DFT results

According to LAK on r2SCAN geometries, a Ga atom (bonded to 5 O; 3.92 Å from the defect) at an O vacancy holding two H (charge 0; as two H on metals; the missing O was bonded to 1 In and 2 Ga; nearest metals Ga at 2.0 Å, Ga at 2.0 Å, In at 2.4 Å, Zn at 2.9 Å and Zn at 3.0 Å) in InGaZnO4 in the amorphous phase (remark: such values missed their lab check; a learned potential made the glass) has a ⁷¹Ga quadrupolar coupling constant C_Q of 20.4 MHz.